Calculated properties

Formula, Space group, Functional, Cell length a [Å], Lattice parameter b [Å], Unit-cell parameter c [Å], Theoretical density [g/cc], ⟨d_NN⟩ [Å], Average distance between Cu and its 8 nearest neighbours [Å]
Zr4RhCu, Cmmm, r²SCAN, 4.644, 10.77, 4.632, 7.619, 2.847, 2.849